Simulation summary

r2SCAN+rVV10 run on tetragonal KGaSe2 [#140] finished: heat of formation = -1.11 eV atom⁻¹